When a silver-on-indium substitution in bixbyite indium sesquioxide (6-fold O-coordinated In site, mean distance 2.18 Å, total magnetic moment 0 μB for q = +2 and 1 μB for q = +1) is calculated with HISS (remark: a lower electronic state was found; such barriers missed their lab check, and real ones can be far lower), the Marcus barrier height for electron trapping at the defect with charge +2 is 0.71 eV.
When a pair made of a substitutional tin dopant and an interstitial carbon atom in elemental silicon-I (spin magnetic moments of 1 and 0 μB in charge states +1 and 0, respectively) is calculated with DD-r2SCAN (remark: such barriers missed their lab check, and real ones can be far lower), the Marcus barrier height for electron trapping at the defect with charge +1 is 1.27 eV and the nonradiative hole capture barrier in the Marcus approximation, charge state 0 before capture is 0.12 eV.
We ran DD-r2SCAN on a pair made of a carbon-on-oxygen substitution and an interstitial hydrogen atom in hafnium zirconate (Pc) (on the O sublattice with 1 Hf and 2 Zr neighbours, average bond length 2.11 Å, total magnetization 0 μB for q = +1 and 1 μB for q = 0) (remark: a lower electronic state was found; one charge is never the lowest (negative U); one vibration describes it poorly; other motions may carry the capture; the host also self-traps holes; from an extrapolated curve; such barriers missed their lab check, and real ones can be far lower) and found that its nonradiative hole capture barrier in the Marcus approximation, charge state 0 before capture is 0.03 eV.